Calculations on Nb8TaAl3Mo4 [Pm-3m, #221] with r2SCAN meta-GGA (remark: doubtful) yield an excess enthalpy over a mechanical mixture of Fm-3m Nb2AlMo and Fm-3m Nb2TaMo of -30.42 meV per atom.